When the (101) surface plane of tetragonal MgYSc$_4$ in P4/mmm (9.6 Å film) is calculated with DFT-r2SCAN, the average nearest-neighbour interatomic distance is 3.125 angstrom, the z$_{max}$ − z$_{min}$ of the slab's atomic positions is 8.298 angstrom and the minimum interatomic distance is 3.025 angstrom.
When Al3GaAs4 in P-43m is calculated with DFT-PBEsol, the ΔE$_f$ is -0.40 eV atom⁻¹.
When LiBaBi in P4/nmm is calculated with PET-OMAD-S (machine-learned potential), the elastic modulus C$_{44}$ is 13.31 GPa, the Poisson's ratio ν$_H$ in the Hill approximation is 0.210, the polycrystalline longitudinal sound velocity is 2.776 km/s, the speed of sound (shear waves, polycrystal) is 1.681 km/s and the Debye temperature (elastic) is 174.9 K.
We ran DFT-r2SCAN on the (100) surface plane of monoclinic Au$_5$Ag$_2$ in C2/c (12.8 Å film) and found that its average nearest-neighbour interatomic distance is 2.818 angstrom, its z$_{max}$ − z$_{min}$ of the slab's atomic positions is 11.59 angstrom and its minimum interatomic distance is 2.759 angstrom.
When Sn substituting for P in CuAl3P2Se2 in P-4m2 (1 in 8) is calculated with DFT-PBEsol, the substitutional energy is 2.59 eV.
When the (010) surface plane of orthorhombic Sc$_2$PtPdGa$_4$ in Amm2 (10.6 Å film) is calculated with DFT-r2SCAN, the surface energy σ is 1.59 J/m².
When the (110) surface plane of tetragonal Ti$_3$Zn$_2$Ga in P4/mmm (4.0 Å film) is calculated with SevenNet-l3i5 (machine-learned potential), the surface energy σ is 1.34 J/m².
When a neutral missing Se atom (site 3 of 3) in monoclinic Sb$_4$SSe$_3$Te$_2$ in Cm (30-atom cell) is calculated with LAK (remark: doubtful: the cells may differ in a second way, such as a distortion that only some of them made, so their differences needn't come from the stated change), the computed largest energy gap near the Fermi level is 0.412 eV and the computed ε(lowest unoccupied) − ε(highest occupied) is 0.412 eV.
When the tetragonal YMn2Si2 (1 0 0) surface in No. 139 (5.8 Å film) is calculated with DFT-PBEsol, the mean density of states in a window of roughly ±0.2 eV centred on E$_F$ is 0.808 states/eV per atom, the spin polarization P close to the Fermi level is -33.06 % and the maximum local spin moment is 2.566 μ_B.
When a neutral F vacancy (site 1 of 3) in KTeOF3 in P21 (24-atom cell) is calculated with DFT-PBEsol, the net magnetic moment of the simulation cell (spin only) is 1 μ_B and the maximum local spin moment is 0.124 μ_B.
When the (100) surface plane of tetragonal Ti$_2$VGe$_2$ in P4/mbm (13.1 Å film) is calculated with BEEF-vdW, the net spin moment is 0.21 μ_B/atom.
When tetragonal YRu$_2$Ga$_2$B in P4/mmm is calculated with HISS, the mean density of states in a window of roughly ±0.4 eV centred on E$_F$ is 0.234 states/eV per atom.